Calculated properties

Ca2O3Zn (#71)
functional: LDA+U
lowest zone-center optical phonon frequency (negative if imaginary): -112.6 cm^-1

MnRhSnTi (#216), neutral rhodium-on-manganese antisite defect, vs. pure elements, 32 atoms/cell
functional: DFT (r2SCAN)
remark: doubtful: it includes the strain energy of another functional's geometry
formation energy: -0.14 eV

Ba2CaF6 (#71), cesium atom occupying a barium lattice site, 1 of 8 replaced
functional: GAM
net magnetic moment of the simulation cell (spin only): 1 μB
largest on-site spin moment: 0.131 μB

In3PdRu2Sc3 (#189)
functional: DFT (PBEsol)
elastic modulus C33: 121.6 GPa
elastic modulus C44: 50.41 GPa
Poisson's ratio (Voigt–Reuss–Hill average): 0.395
longitudinal sound velocity v_l (polycrystalline): 4.421 km/s
shear sound speed (polycrystalline): 1.844 km/s
Debye temperature derived from elastic moduli: 235.0 K

BrF3RbSb (#2), germanium atom occupying an antimony lattice site, 1 of 6 replaced
functional: r2SCAN+rVV10
remark: doubtful: the result may have an error that comes from the set-up or the analysis
largest on-site spin moment: 0.176 μB

Nb2VO6 (P42/mnm)
functional: GAM
remark: not the ground state
density of states N(E) averaged over approximately E_F ± 0.4 eV: 0.371 states/eV per atom
spin polarization near the Fermi level: 75.53 %
largest on-site spin moment: 2.257 μB

BaRh2Zn(11-20) surface (#160), 4.4 Å slab
functional: hybrid DFT (HSE06)
remark: doubtful
calculated band gap: 0.26 eV

AuBi2Cs3Rb2 (#166), neutral cesium vacancy defect (next to 6 Bi, 2 Cs and 6 Rb), 32-site supercell
functional: WC
remark: doubtful: the moment doesn't fit the electron count, so bands are partly filled on this k-mesh
net magnetic moment of the simulation cell (spin only): 0.787 μB
largest on-site spin moment: 0.106 μB

HfS8Zr3 (#166), freestanding sheet, 2-layer stack
functional: HSE12
E_vac − E_VBM: 7.25 eV

H2HfTe(11-20) surface (#160), 10.6 Å slab
functional: DFT (LDA)
remark: doubtful: it includes the strain energy of another functional's geometry
surface energy σ: 0.92 J/m^2

AgMg3Rh (#15)
functional: SOGGA
density of states N(E) averaged over approximately E_F ± 0.4 eV: 0.396 states/eV per atom

orthorhombic perovskite GaO3Y, tin atom occupying a gallium lattice site, 1 of 8 replaced
functional: N12
remark: doubtful: it includes the strain energy of another functional's geometry
substitution energy E_sub: 3.24 eV